Calculated properties

crystal, symmetry, case, method, remark, result
bare RuAl(110), -, "etch step ClF3(g) → Cl (on 1 Al and 2 Ru) + F (on 1 Al and 2 Ru) + F (on 1 Ru) + F (on 2 Al) (ClF3 breaking its Cl-F bond), 1.00 nm² cell", r2SCAN+rVV10, not checked against measurements; no saddle was found; r2SCAN+rVV10's magnetism here may be an artefact, barrier height measured from the initial state of the reaction path 0.00 eV
an extra Y atom in organosilicate glass (SiCOH) with two methyl groups to three Si, -, Fermi level at mid-gap, HSE06 on r2SCAN geometries, not checked against measurements; the glass is a bond-switching model; a higher charge may be more stable, minimum-energy charge state q 1 e
HF-induced Si–H bond rupture in SiF₃-H in aqueous media, -, "with 3 extra explicit water molecules and 1 M etchant, via an associative route", LC-ωPBE-D3(BJ)/SMD//B3LYP-D4, this method missed its lab check, "overall free-energy barrier ΔG‡ (25 °C, largest climb from the reactants or any earlier minimum) 47.8 kJ mol⁻¹; common logarithm of the transition-state theory (TST) rate per bond per second in 1 molar etchant at 25 °C 4.4"
GaAs, F-43m, "in shear on (001) along [110], other stresses relaxed", r2SCAN, -, "minimum phonon frequency over q-points commensurate with a small supercell at a shear strain of 24.5% (excluding acoustic modes at Γ, imaginary given as negative) 1.83 THz"